DFT results

rev-vdW-DF2 gives the reaction SiH3CH3* → CH3* + SiH3* on Si-terminated IrSi(011) (axes b < a < c) precovered with 2.5 CH2CHCH2 per nm² (slab cell with a surface area of 1.57 nm²) a length of the breaking C-Si bond in the transition state of 2.50 Å, an abs(ν_imag) at the TS, rigid slab of 287 1/cm, a net Bader charge of the adsorbate at the transition state of 0.18 e and an E_ZPE(TS) − E_ZPE(IS) of -0.09 eV.

ωB97M-V/SMD//B3LYP-D4 gives the first transition state in the aqueous cleavage of the Ge-Ge bond of Ge(OH)2F-GeH3 (a cluster model of germanium) by F⁻ (3 further explicit waters, etchant at 1 mol/L, associative path; at this point: Ge-O forms and H transfer) a Ge(central)–Ge(leaving) Wiberg index of 0.91, an IAO-derived charge of the germanium center of 1.33 e, a charge of the departing Ge atom in the intrinsic atomic orbital basis of 0.28 e and a Wiberg bond index (WBI) for the incipient Ge–O bond of 0.30.

RPBE//rev-vdW-DF2 gives the reaction Cu(hfac)(vtms)* → Cu(vtms)* + hfac* on Al-terminated θ-CuAl2(001) precovered with 5.5 C2H5 per nm² (1.83 nm² cell, hfac: hexafluoroacetylacetonate, vtms: vinyltrimethylsilane, SiC5H12) (remark: the surface itself rearranges; it may split as it lands; the layer rearranges into a higher form than its reference, and a lower one may exist; no saddle was found on the path; the reactant is unbound in this method, so this means little) a peak energy of the proposed reaction pathway with respect to the adsorbed reactant of 3.82 eV.

HSE predicts that the Mo_Ti defect in tetragonal SrTiO₃ (space group I4/mcm) (charge -1, spin 3/2, about C4h symmetry, nucleus: Mo with 6 O at 2.02 Å, part of the defect and with the most spin) (remark: transition-metal guests' couplings missed their lab check; some of the distortion may be the host's own; the orbital term is left out, and may be large) has an A_iso(⁹⁵Mo) of 73.8 MHz and an anisotropic ⁹⁵Mo hyperfine constant b (A∥ = a + 2b) of 0.08 MHz.